Within r²SCAN+rVV10, AlGaS3 (Cmc21, No. 36) (at T = 300 K) is found to have an a-axis κ_ph within one 100 nm crystallite of 8.0 W/(m K), a grain-interior phonon thermal conductivity parallel to b at 100 nm grain size of 0.64 W/(m K) and a lattice contribution to the thermal conductivity along c within one grain of size 100 nm of 6.6 W/(m K).

Within r2SCAN, In3NO3 (R-3m, No. 166) (at T = 600 K) is found to have an a-axis κ_ph within one 100 nm crystallite of 4.5 W/(m K), a grain-interior phonon thermal conductivity parallel to b at 100 nm grain size of 4.5 W/(m K) and a lattice contribution to the thermal conductivity along c within one grain of size 100 nm of 5.0 W/(m K).

LaAlO3 (lanthanum aluminate) (Imma, No. 74) (at T = 600 K) was studied in r2SCAN, where its a-axis κ_ph within one 100 nm crystallite equals 5.5 W/(m K), its grain-interior phonon thermal conductivity parallel to b at 100 nm grain size equals 5.0 W/(m K) and its lattice contribution to the thermal conductivity along c within one grain of size 100 nm equals 5.2 W/(m K).

CdBeO2 (Pna21) (at 300 K) was studied in r2SCAN, where its a-axis κ_ph within one 100 nm crystallite equals 4.1 W/(m K), its grain-interior phonon thermal conductivity parallel to b at 100 nm grain size equals 5.2 W/(m K) and its lattice contribution to the thermal conductivity along c within one grain of size 100 nm equals 5.0 W/(m K).